compound  system  functional  remark  Si(attacked)–O(leaving) distance [Å]  r(Si_attacked–O_molecule) [Å]  distance between the O of the molecule and the transferred H [Å]  distance of the transferred hydrogen atom from the leaving oxygen atom [Å]
bond-switching model of amorphous SiO2 at normal density  reaction Si-O + H2O → Si-OH + H-O of one molecule with one Si-O bond, at one 1.63 Å bond picked for a low transition state, with the attacked Si bonded to 4 O, and the leaving O to 2 Si at an angle of 130° to the bond, with the molecule beside it, before it reacts  r2SCAN+rVV10  the glass is a bond-switching model  1.67  1.99  0.98  2.25